half-Heusler ScAuSn / r²SCAN / highest longitudinal-optic (LO) polar mode frequency 212 cm^-1
Cu2HgSiTeS3 (space group #8) / r²SCAN / position of the strongest infrared absorption band 463 cm^-1 / absolute infrared intensity of the most intense band 793 km/mol / total IR intensity 2480 km/mol / highest longitudinal-optic (LO) polar mode frequency 497 cm^-1
Ca2SnO4 (space group #74), T/K = 600 / r²SCAN / cutoff frequency for 50% of the phonon heat transport in 100 nm grains 82 cm^-1 / cutoff frequency for 90% of the phonon heat transport in 100 nm grains 249 cm^-1
CuCd2GaSe4 (space group #121) / r2SCAN+rVV10 and r2SCAN / average high-frequency dielectric constant ε∞ 8.16
ZnGa2O4 (space group #74), hole carriers / r2SCAN + spin-orbit coupling / maximum PF/τ at 300 K 23 ×10¹⁰ W/(m K² s) / maximum PF/τ at 600 K 35 ×10¹⁰ W/(m K² s) / maximum PF/τ at 900 K 45 ×10¹⁰ W/(m K² s)
Bi2GeSe4 (space group #160), hole carriers / r2SCAN + spin-orbit coupling (remark: The undoped crystal's own electrons and holes change the coefficient by 10 μV/K or more up to 10¹⁹ per cm³ at 300 K, up to 10²⁰ at 600 K and up to 10²⁰ at 900 K, and the second set's often at heavier doping and lower temperature too. Those values, of which some even have their sign reversed, hang on the overlap, and on giving electrons and holes the same relaxation time. r2SCAN can close a real gap. HSE06 gives these bands a gap of 0.03 eV) / maximum S²σ/τ at 600 K for abs(S) ≥ 100 μV/K 12 ×10¹⁰ W/(m K² s)
NiCoRhO4 (space group #91) / r2SCAN+U / root-mean-square displacement of nickel along the c axis at 298 K 0.066 Å / rms vibrational amplitude of nickel in a direction perpendicular to c at 298 K 0.065 Å / root-mean-square displacement of cobalt along the c axis at 298 K 0.070 Å / rms vibrational amplitude of cobalt in a direction perpendicular to c at 298 K 0.071 Å / root-mean-square displacement of rhodium along the c axis at 298 K 0.055 Å / rms vibrational amplitude of rhodium in a direction perpendicular to c at 298 K 0.057 Å
SrBe3O4 (space group P-62c) / r²SCAN / heat capacity per unit mass at constant volume and 298 K 0.677 kJ/(kg K)
La2Zr2O7 (space group #12), hole carriers / HSE06 + spin-orbit coupling / absolute Seebeck coefficient S(T = 600 K) at doping level N = 1e+18 cm⁻³ 779 uV/K / absolute Seebeck coefficient S(T = 600 K) at doping level N = 1e+19 cm⁻³ 581 uV/K / absolute Seebeck coefficient S(T = 600 K) at doping level N = 1e+20 cm⁻³ 383 uV/K / absolute Seebeck coefficient S(T = 600 K) at doping level N = 1e+21 cm⁻³ 190 uV/K
Ag2HgGeTe3S (space group #8) / r2SCAN+rVV10 and r2SCAN (remark: signs depend on the cell's orientation) / e31 coefficient -0.10 C/m2 / e32 coefficient -0.15 C/m2 / e33 coefficient 0.10 C/m2 / e35 coefficient -0.11 C/m2
HfF4 (space group P21/c) / r²SCAN / phonon contribution to the Helmholtz free energy (T = 50 K) 56 meV/atom / phonon contribution to the Helmholtz free energy (T = 100 K) 55 meV/atom / phonon contribution to the Helmholtz free energy (T = 200 K) 45 meV/atom / phonon contribution to the Helmholtz free energy (T = 298 K) 27 meV/atom / phonon contribution to the Helmholtz free energy (T = 600 K) -67 meV/atom / phonon contribution to the Helmholtz free energy (T = 1000 K) -248 meV/atom
In5Bi3 (space group #140) / PBEsol + spin-orbit coupling / plasma energy ħω_p along a 3.1 eV / c-axis plasma frequency 2.4 eV
KB3SeO7 (space group P21/c) / r²SCAN / position of the strongest infrared absorption band 1227 cm^-1 / absolute infrared intensity of the most intense band 1801 km/mol / total IR intensity 8916 km/mol / highest longitudinal-optic (LO) polar mode frequency 1538 cm^-1
Ga5As3S3 (space group Pmm2), at 300 K / r²SCAN / median mean free path of heat carriers 160 nm / median velocity of the phonons responsible for heat conduction 2.3 km s⁻¹ / median τ of heat-carrying phonons 55 ps
BiMnInO6 (space group P-31c) / r2SCAN+U / average Bi vibrational frequency ωav 154 cm^-1 / average Mn vibrational frequency ωav 340 cm^-1 / average In vibrational frequency ωav 156 cm^-1 / average O vibrational frequency ωav 445 cm^-1
BaV2O6 (space group C2/m), electrons / HSE06 + spin-orbit coupling (remark: The electrons are so heavy that they may hop rather than move in bands, which the calculation assumes) / absolute Seebeck coefficient S(T = 600 K) at doping level N = 1e+18 cm⁻³ -893 uV/K / absolute Seebeck coefficient S(T = 600 K) at doping level N = 1e+19 cm⁻³ -694 uV/K / absolute Seebeck coefficient S(T = 600 K) at doping level N = 1e+20 cm⁻³ -496 uV/K / absolute Seebeck coefficient S(T = 600 K) at doping level N = 1e+21 cm⁻³ -296 uV/K
In2Te2S (space group C2/m), holes / r2SCAN + spin-orbit coupling / maximum PF/τ at 300 K 4.7 ×10¹⁰ W/(m K² s) / maximum PF/τ at 600 K 9.4 ×10¹⁰ W/(m K² s) / maximum PF/τ at 900 K 14 ×10¹⁰ W/(m K² s)
luzonite Ga0.75Al0.25As, electrons as charge carriers / HSE06 + spin-orbit coupling / maximum PF/τ at 300 K 15 ×10¹⁰ W/(m K² s) / maximum PF/τ at 600 K 52 ×10¹⁰ W/(m K² s) / maximum PF/τ at 900 K 110 ×10¹⁰ W/(m K² s)
NiGeTaO6 (space group #102) / r2SCAN+U (remark: without LO-TO splitting) / highest phonon wavenumber at q = 0 (without LO–TO splitting) 843 cm^-1
BiZrTaO6 (space group #163) / r²SCAN / √⟨u²⟩ per Cartesian component for Bi at 298 K 0.105 Å / √⟨u²⟩ per Cartesian component for Zr at 298 K 0.078 Å / √⟨u²⟩ per Cartesian component for Ta at 298 K 0.072 Å / √⟨u²⟩ per Cartesian component for O at 298 K 0.090 Å
Na2W4O13 (space group #12), electrons as charge carriers / r2SCAN + spin-orbit coupling / maximum PF/τ at 300 K 9.5 ×10¹⁰ W/(m K² s) / maximum PF/τ at 600 K 18 ×10¹⁰ W/(m K² s) / maximum PF/τ at 900 K 24 ×10¹⁰ W/(m K² s)
ZrPtSi (space group #62), hole carriers / r2SCAN + spin-orbit coupling (remark: The undoped crystal's own electrons and holes change the coefficient by 10 μV/K or more up to 10²¹ per cm³ at 300 K, up to 10²¹ at 600 K and up to 10²¹ at 900 K, and the second set's often at heavier doping and lower temperature too. Those values, of which some even have their sign reversed, hang on the overlap, and on giving electrons and holes the same relaxation time. HSE06 gives these bands no gap) / absolute Seebeck coefficient S(T = 300 K) at doping level N = 1e+18 cm⁻³ -14 uV/K / absolute Seebeck coefficient S(T = 300 K) at doping level N = 1e+19 cm⁻³ -13 uV/K / absolute Seebeck coefficient S(T = 300 K) at doping level N = 1e+20 cm⁻³ 3 uV/K / absolute Seebeck coefficient S(T = 300 K) at doping level N = 1e+21 cm⁻³ 53 uV/K
Dy2W3O12 (space group C2/c) / r²SCAN / √⟨u²⟩ per Cartesian component for Dy at 298 K 0.071 Å / √⟨u²⟩ per Cartesian component for W at 298 K 0.076 Å / √⟨u²⟩ per Cartesian component for O at 298 K 0.098 Å
BaSn2S5 (space group #56) / r2SCAN and r2SCAN+rVV10 / ion-clamped dielectric constant 6.21 / ε_ion 5.90 / refractive index (RI) 2.49 / refractive index anisotropy (Δn) 0.216 / electronic zero-frequency reflectivity R(0) 0.182 / clamped-ion polarisability 30.7 Å³ per formula unit